At the HSE12 level, tetragonal Ga3 Zn1 in I4/mmm shows a density of states within about 0.2 eV of the Fermi level of 0.311 states/eV per atom and a mean Fermi velocity of 16.89 10⁵ m/s.

According to DFT-LDA, hexagonal CdO (cadmium oxide) in P63/mmc has a density of states within about 0.2 eV of the Fermi level of 0.142 states/eV per atom and an energy relative to the rocksalt structure of 46.69 meV/atom.

At the r2SCAN meta-GGA level, Co7Cu in Fm-3m (remark: doubtful) shows a density of states within about 0.2 eV of the Fermi level of 0.875 states/eV per atom.

According to r2SCAN meta-GGA, rhombohedral Ir1 Sr1 Zn2 in R3m (biaxially strained by -3% in the (0001) plane) has a density of states within about 0.2 eV of the Fermi level of 0.413 states/eV per atom, a mean Fermi velocity of 4.325 10⁵ m/s, an energy relative to the unstrained cell of 28.77 meV/atom and a mean in-plane stress, positive in tension of -6.883 GPa.

At the rSCAN level, cubic Ca1 Cu4 Pd1 in F-43m shows a density of states within about 0.2 eV of the Fermi level of 0.251 states/eV per atom.

According to HSE06 hybrid DFT, hexagonal Co2Ge in P63/mmc has a density of states within about 0.2 eV of the Fermi level of 0.431 states/eV per atom.

According to rev-vdW-DF2, orthorhombic Ni2 Si1 Ti2 in Immm has a density of states within about 0.2 eV of the Fermi level of 1.014 states/eV per atom.

At the HSE06 hybrid DFT level, cubic Al1 Cu4 Pt1 in F-43m shows a density of states within about 0.2 eV of the Fermi level of 0.264 states/eV per atom.

At the HISS level, orthorhombic AuF2 (gold difluoride) in Cmce (uniaxial strain ∥ [001]: -1%) shows a density of states within about 0.2 eV of the Fermi level of 0.320 states/eV per atom.

At the r2SCAN meta-GGA level, hexagonal Ag1 Ga5 Sc3 in P-62m shows a density of states within about 0.2 eV of the Fermi level of 0.421 states/eV per atom.

According to DFT (PBEsol), tetragonal Hf1 Nb1 Ru4 Ti2 in P4/mmm has a density of states within about 0.2 eV of the Fermi level of 0.543 states/eV per atom, a shear modulus (Hill average) of 99.54 GPa, a Young's modulus (Hill average) of 261.3 GPa, an elastic constant C11 of 360.9 GPa, an elastic constant C12 of 188.5 GPa and an elastic constant C13 of 149.3 GPa.

At the HISS level, tetragonal Co2 Y3 Zn1 in P4/mmm shows a density of states within about 0.2 eV of the Fermi level of 0.487 states/eV per atom, a spin polarisation near the Fermi level of 21.85 % and a largest spin moment on one atom of 1.673 μB.

According to optB86b-vdW, orthorhombic Ir1 Mn1 Nb1 Ni1 in Pmmm has a density of states within about 0.2 eV of the Fermi level of 0.863 states/eV per atom, a mean Fermi velocity of 3.242 10⁵ m/s, a spin polarisation near the Fermi level of -17.67 % and a largest spin moment on one atom of 2.531 μB.

At the r²SCAN+rVV10 level, rhombohedral Br6 Mo1 Na2 in R-3 shows a density of states within about 0.2 eV of the Fermi level of 0.344 states/eV per atom, a spin polarisation near the Fermi level of 100 % and a largest spin moment on one atom of 1.676 μB.

According to HSE12s, ScPt2Ag in I4/mmm (on the lattice of ScPt2Zn) has a density of states within about 0.2 eV of the Fermi level of 0.242 states/eV per atom and a mean Fermi velocity of 8.202 10⁵ m/s.

According to LDA+SOC, orthorhombic Al3 Ru4 Si1 in Pmmm has a density of states within about 0.2 eV of the Fermi level of 0.657 states/eV per atom.